formula, space group, case, functional, remark, result
GdH3, P-3c1, -, SOGGA, doubtful, spin polarisation near the Fermi level 16.77 %
(001)-oriented inverse trirutile WV₂O₆ surface, -, 17.2 Å thick layer, GGA-PBEsol, "doubtful: the cells may differ in a second way, such as a distortion that only some of them made, so their differences needn't come from the stated change", spin polarisation near the Fermi level 37.67 %
Mn2ZnGa, Fm-3m, "(110) surface, 4.1 Å film", r2SCAN meta-GGA, doubtful, spin polarisation near the Fermi level -54.06 %
CrIr, P4/mmm, "(110) surface, 5.6 Å film", GGA-PBEsol, doubtful, spin polarisation near the Fermi level 11.55 %; largest spin moment on one atom 2.280 μB
Pt3Ni, I4/mmm, "(100) surface, 3.8 Å film", r2SCAN meta-GGA, -, spin polarisation near the Fermi level -31.15 %; largest spin moment on one atom 1.054 μB
CrPt₄Cu₃, "C2/m, no. 12", -, HSE12s, "doubtful: the average over energy may be far from the value at the Fermi level itself, and can even change the other way", spin polarisation near the Fermi level 8.96 %
AmP, Fm-3m, "(001) surface, 11.3 Å film", GGA-PBEsol, -, spin polarisation near the Fermi level 99.32 %; largest spin moment on one atom 5.839 μB
(111)-oriented Co₆BSn₂ surface, "Fm3̄m, no. 225", 4.3 Å thick layer, r²SCAN+rVV10, doubtful, spin polarisation near the Fermi level -12.77 %